DFT results

formula, space group, system, theory, remark, result
orthorhombic AsCoZr(210) slab, No. 62, -, DFT (r2SCAN), -, specific surface energy 1.51 J m-2
Ba2GeTe2Se2, P21/m, (011) surface, r²SCAN+rVV10, -, specific surface energy 0.38 J m-2
monoclinic Na₃Sb₃Sn(201) slab, No. 8, -, DFT (r2SCAN), "on the NaSn side of (201), O next to Na and Sn, H to Sb", r2SCAN dissociative adsorption energy of H₂O (adjacent fragments) -0.40 eV
hexagonal InN₃Ti₄(101̄1) slab, No. 194, -, DFT (r2SCAN), -, specific surface energy 1.88 J m-2